First-principles data

## IrPt [R-3m], neutral Pt-site vacancy, Pt-rich limit, 32-atom supercell
MACE-MPA-0 (machine-learned potential) results
formation enthalpy: 1.03 eV

## Ta$_{2}$NbSi$_{6}$ [C222], neutral antisite Si on the Ta sublattice, pure-element reservoirs, 36-atom supercell
r2SCAN+rVV10 results
remark: doubtful: it includes the strain energy of another functional's geometry
formation enthalpy: 4.78 eV

## Ga$_{3}$AlP$_{4}$ [P3m1], neutral antisite Ga on the Al sublattice, pure-element reservoirs, 32-atom supercell
SevenNet-l3i5 (machine-learned potential) results
formation enthalpy: 0.46 eV

## TaC (tantalum monocarbide) [I4/mmm], neutral Ta-site vacancy, in-plane strain: -1.6% biaxial, plane: (001), cell size: 32 atoms, μ_C at the C-rich limit
MACE-MPA-0 (machine-learned potential) results
formation enthalpy: 2.35 eV

## MoSeTe, neutral antisite Te on the Se sublattice (site 1 of 2) in a sheet, pure-element reservoirs, 36-atom supercell
r2SCAN+D3(BJ)-ATM results
remark: doubtful: it includes the strain energy of another functional's geometry
formation enthalpy: 0.47 eV

## GaAl$_{2}$BN$_{4}$ [Aem2], neutral Ga-site vacancy, pure-element reservoirs, 32-atom supercell
SevenNet-0+D3(BJ) (machine-learned potential) results
formation enthalpy: 6.91 eV

## Li$_{2}$ClBr [R-3m], neutral antisite Cl on the Br sublattice, pure-element reservoirs, 28-atom supercell
DFT (PBE) results
formation enthalpy: -0.48 eV

## In4Ga3P6As [Cm], neutral P vacancy (site 2 of 6), 28-atom cell, from the pure elements
DFT-LDA results
remark: doubtful: it includes the strain energy of another functional's geometry
formation enthalpy: 3.02 eV

## SiC7 [P-42m], neutral C vacancy (site 2 of 3), under -1% of biaxial strain in the (001) plane, 32-atom cell, C-rich
DFT (PBE) results
formation enthalpy: 3.13 eV

## CdZnTe$_{2}$ [P1], neutral Zn-site vacancy (site 1 of 2), pure-element reservoirs, 32-atom supercell
DFT (r2SCAN) results
formation enthalpy: 2.72 eV

## YSc2Al3N6 [C2/m], neutral N vacancy (site 2 of 2), 36-atom cell, from the pure elements
DFT (r2SCAN) results
remark: doubtful: it includes the strain energy of another functional's geometry
formation enthalpy: 4.29 eV

## HfZrO4 [Pc], neutral O vacancy (site 4 of 4), 24-atom cell, from the pure elements
SevenNet-0 (machine-learned potential) results
formation enthalpy: 6.59 eV

## Zr$_{3}$NbC$_{4}$ [R-3m], neutral C-site vacancy (next to 3 Nb and 3 Zr), pure-element reservoirs, 32-atom supercell
PET-OMat-S (machine-learned potential) results
formation enthalpy: 0.93 eV

## zinc-blende ScN [F-43m], neutral Li interstitial, 32-atom cell, N-rich
DFT (PBE) results
formation enthalpy: 0.36 eV

## RuRhAl2 [Pm], neutral Rh vacancy (site 1 of 3), 24-atom cell, from the pure elements
DFT (PBE) results
formation enthalpy: 2.64 eV

## ScTaPt2Ga2 [Pmc21], neutral Pt vacancy (4-fold site), 24-atom cell, from the pure elements
vdW-DF-cx results
remark: doubtful: it includes the strain energy of another functional's geometry
formation enthalpy: 1.84 eV

## TiIrO$_{4}$ [Pmmm], neutral Ti-site vacancy (site 1 of 2), pure-element reservoirs, 24-atom supercell
DFT (PBE) results
formation enthalpy: 10.81 eV

## thiospinel ZnCo$_{2}$S$_{4}$, neutral S-site vacancy, pure-element reservoirs, 28-atom supercell
revPBE results
remark: doubtful: it includes the strain energy of another functional's geometry
formation enthalpy: 1.91 eV

## pyrite-type platinum diphosphide, neutral P-site vacancy, Pt-rich limit, 24-atom supercell
DFT (PBEsol) results
formation enthalpy: 2.65 eV

## BAl3P2As2 [P3m1], neutral As-on-Al antisite (next to 4 As), 32-atom cell, from the pure elements
MACE-MPA-0+D3(BJ) (machine-learned potential) results
formation enthalpy: 1.23 eV

## PdNiAs [P31m], neutral Ni-site vacancy, pure-element reservoirs, 27-atom supercell
DFT (PBE) results
formation enthalpy: 0.42 eV

## TaNbC$_{2}$ [R-3m], neutral N interstitial defect, pure-element reservoirs, 28-atom supercell
PET-OMAD-S (machine-learned potential) results
formation enthalpy: 3.59 eV

## MoN [P63/mmc], neutral C interstitial, 32-atom cell, N-rich
DFT-LDA results
remark: doubtful: it includes the strain energy of another functional's geometry
formation enthalpy: 3.42 eV

## MgCd2Zn3O6 [C2], neutral Zn vacancy (site 1 of 2), 36-atom cell, from the pure elements
revPBE+D3(BJ) results
remark: doubtful: it includes the strain energy of another functional's geometry
formation enthalpy: 5.81 eV

## Cu$_{2}$InAlSe$_{4}$ [I-4], neutral antisite Al on the Cu sublattice (site 2 of 2), pure-element reservoirs, 32-atom supercell
optB88-vdW results
remark: doubtful: it includes the strain energy of another functional's geometry
formation enthalpy: 1.14 eV

## 2H-silver gallium oxide, neutral native Ga interstitial, pure-element reservoirs, 32-atom supercell
PET-OMat-S (machine-learned potential) results
formation enthalpy: 2.24 eV

## AlAs (aluminum arsenide), neutral antisite Al on the As sublattice, Al-rich limit, 54-atom supercell
DFT-LDA results
remark: doubtful: it includes the strain energy of another functional's geometry
formation enthalpy: 2.58 eV

## WMoN$_{2}$ [P3m1], neutral N-site vacancy (site 3 of 4), pure-element reservoirs, 32-atom supercell
MACE-MPA-0 (machine-learned potential) results
formation enthalpy: 1.52 eV

## Mg$_{2}$CdZn$_{3}$S$_{6}$ [P3m1], neutral Zn-site vacancy (site 3 of 3), pure-element reservoirs, 36-atom supercell
SCAN results
remark: doubtful: it includes the strain energy of another functional's geometry
formation enthalpy: 4.54 eV

## CaPd$_{2}$As$_{2}$ [I4/mmm], neutral antisite As on the Pd sublattice, pure-element reservoirs, 25-atom supercell
optB88-vdW results
formation enthalpy: 1.86 eV

## NiO (nickel(II) oxide) [R-3m], neutral Li interstitial defect, O-rich limit, 28-atom supercell
DFT (PBE) results
formation enthalpy: 1.49 eV

## Zn$_{4}$GeSiO$_{8}$ [I-4], neutral native Zn interstitial, pure-element reservoirs, 28-atom supercell
DFT-LDA results
formation enthalpy: 2.46 eV